First-principles data

Calculations on Pd3CoSi8 (Pmmm) with SevenNet-0 (machine-learned potential) yield a formation energy from the elements of -0.33 eV per atom.
With PW91, we obtain for scheelite-type TcAgO4 a formation energy from the elements of -1.27 eV per atom.
With MACE-MPA-0+D3(BJ) (machine-learned potential), we obtain for a 2D form of SrH4O3 (Pmc2_1) (1 layer) a formation energy from the elements of -1.70 eV per atom.
Calculations on GeCu2O4 (I-42m) with BLYP (remark: doubtful: it includes the strain energy of another functional's geometry) yield a formation energy from the elements of -0.93 eV per atom.